According to ωB97M-V//ωB97X-D3(BJ), gaseous SiBr4 (name: silicon tetrabromide) has a change in cation energy upon geometry optimization from the neutral structure of -0.55 eV and a negative-ion energy change on relaxing from the neutral's geometry of -1.13 eV.

According to ωB97M-V//ωB97X-D3(BJ), gaseous PtCl2(CO) (name: carbonyldichloroplatinum) has a change in cation energy upon geometry optimization from the neutral structure of -0.17 eV and a negative-ion energy change on relaxing from the neutral's geometry of -0.65 eV.

At the ωB97M-V//ωB97X-D3(BJ) level, gaseous In(OAc)2 (name: bis(acetato)indium) shows a change in cation energy upon geometry optimization from the neutral structure of -1.31 eV and a negative-ion energy change on relaxing from the neutral's geometry of -0.78 eV.

According to ωB97M-V//ωB97X-D3(BJ), gaseous NO3 (name: the neutral radical of the nitrato ligand) (remark: spin-contaminated) has an adiabatic minus vertical energy of the cation (relaxed cation is a loose complex of fragments) of -1.55 eV.

According to ωB97M-V//ωB97X-D3(BJ), gaseous Ru(CO)5 (name: pentacarbonylruthenium) has a change in cation energy upon geometry optimization from the neutral structure of -1.09 eV.

At the ωB97M-V//ωB97X-D3(BJ) level, gaseous InHBr (name: bromohydridoindium) shows a change in cation energy upon geometry optimization from the neutral structure of -1.08 eV and a negative-ion energy change on relaxing from the neutral's geometry of -0.49 eV.

At the ωB97M-V//ωB97X-D3(BJ) level, gaseous AsH2(CF3) (name: (trifluoromethyl)arsine) shows a change in cation energy upon geometry optimization from the neutral structure of -0.77 eV.

At the ωB97M-V//ωB97X-D3(BJ) level, gaseous SnH(NH2)3 (name: triamidohydridotin) shows a change in cation energy upon geometry optimization from the neutral structure of -0.68 eV.